Computed values

| Crystal | Space group | Case | Theory | Remark | Electron affinity [eV] | experiment |
|---|---|---|---|---|---|---|
| zincblende zinc monoxide(110) surface | - | 9.8 Å film | PBE+D4 | - | 4.9 | ZnO (P63mc): electron affinity 4.5 eV |
| HfSSe | - | freestanding sheet, under +2.4% of biaxial strain in its plane | PBE | doubtful | 4.9 | - |
| Ga3AsSb2 | Imm2 | (010) surface, 12.9 Å film | PBEsol+D3(BJ) | - | 4.1 | - |
| CdHgSeTe | R3m | (11-20) surface, 6.7 Å film | MS2 | - | 4.2 | - |
| In<sub>2</sub>AlP<sub>2</sub>As(11-20) surface | P3m1 | 8.3 Å film | PBE0@PBE | - | 3.4 | - |
| HfMoO5 | Pmn21 | (100) surface, 3.8 Å film | PBEsol | - | 4.3 | - |
| In<sub>3</sub>Al<sub>2</sub>P<sub>3</sub>As<sub>2</sub>(010) surface | Cm | 8.2 Å film | HSE06@PBE | - | 3.7 | - |
| PbGeSSe(100) surface | Pmn2<sub>1</sub> | 8.1 Å film | LDA | - | 4.2 | - |